Computed values

Within DFT-PBEsol, CuMg4As3 in P-6m2 (at 6 GPa) is found to have a DOS near E_F (about ±0.2 eV) of 0.272 states/eV per atom.
Sn4S5Se3 in Cm (Cm order with 33% unlike pairs) was studied in DFT (LDA), where its mean atomic volume equals 23.1 Å³ per atom.
Within MACE-MPA-0 (machine-learned potential), inverse trirutile Mn2TeO6 in P42/mnm (uniaxial [110] strain of -1%) is found to have a mean atomic volume of 11.5 Å³ per atom.
cobalt chromate in Pnma (+4.5% [001]/[100] shear strain) was studied in revTPSS, where its largest on-site spin moment equals 0.623 μB.
A freestanding sheet of GST124 was studied in PBE+D2 (remark: doubtful), where its CBM depth below vacuum equals 4.69 eV.
rutile tin dioxide in P42/mnm (biaxially strained by +0.75% in the (110) plane) was studied in DFT-r2SCAN (remark: without LO-TO splitting), where its ω_max(Γ) equals 752 cm^-1. As measured, unstrained SnO2 (rutile, P42/mnm) has a highest zone-centre phonon of 776 cm⁻¹ (single crystal, B2g, Raman).
ordered Ge0.125Si0.875 in Pmm2 was studied in PET-OMAD-S (machine-learned potential), where its mean atomic volume equals 20.3 Å³ per atom.
LiPb in Fd-3m was studied in DFT-r2SCAN (remark: doubtful), where its average band velocity magnitude at E_F equals 6.653 10⁵ m/s.